| formula | space group | case | method | ionization potential [eV] |
|---|---|---|---|---|
| tetragonal AlIn2P3 | I-4m2, #119 | (100) facet, thickness t = 6.1 Å | LDA | 5.5 |